Task: estimate the PET-OMat-S (machine-learned potential) result for Cu3In2ScO6 (C2/m, no. 12).
Answer: V/N 13.9 Å³ per atom